Within a mean-field microkinetic model on rev-vdW-DF2 (worse than guessing on published processes), the thermal ALD process for NiSi with Ni(CH₂CHCH₂)₂ as the first precursor and SiH₂I₂ as the second reactant on Ni- and Si-co-terminated NiSi(111) (doses: 10 Pa for 2 s then 100 Pa for 10 s, with 5 s purges) (remark: this model missed its lab check; growth from the precursor alone may be false; the model has no sink for the precursor's carbon, so any that stays limits growth; some by-products' volatility is assumed; unlimited, CVD-like growth from an endless supply of gas, off the film's composition, with solid C favoured; the amount may depend on the film's assumed reach; the precursor alone deposits more if its residues can form a compound) is found to have a net Ni growth per cycle (400 °C) of 38 atoms/nm² and a net Si growth per cycle (400 °C) of 66 atoms/nm².

Ni₂Si thermal ALD (NiCl₂ → Si₂Cl₆ → H₂) on Ni-terminated delta-Ni₂Si(100) (b < a < c) (doses: 10 Pa for 2 s then 100 Pa for 10 s then 100 Pa for 10 s, with 5 s purges) was studied in a mean-field microkinetic model on rev-vdW-DF2 (worse than guessing on published processes) (remark: this model missed its lab check; growth from the precursor alone may be false; self-limited growth; the amount may depend on the film's assumed reach; growth may be false, as a reactant would probably just condense), where its net Ni growth per cycle (200 °C) equals 11 atoms/nm² and its net Si growth per cycle (200 °C) equals 5.4 atoms/nm².

Within a mean-field microkinetic model on optB88-vdW//rev-vdW-DF2 (worse than guessing on published processes), thermal ALD of NiSi2 on Si-terminated NiSi2(111) from Ni(CH2CHCH2)Cp, then SiHCl3, then H2 (doses: 10 Pa for 2 s then 100 Pa for 10 s then 100 Pa for 10 s, with 5 s purges) (remark: this model missed its lab check; growth from the precursor alone may be false; the model has no sink for the precursor's carbon, so any that stays limits growth; saturation is unsure, as dense layers rebuild the surface; no growth of NiSi2, with solid C favoured; that may be false, as this functional puts deposition too far uphill; not yet steady) is found to have a net Ni growth per cycle (100 °C) of 0.0062 atoms/nm², a net Si growth per cycle (100 °C) of 0.00 atoms/nm², a net Ni growth per cycle (200 °C) of 0.018 atoms/nm² and a net Si growth per cycle (200 °C) of 0.00 atoms/nm².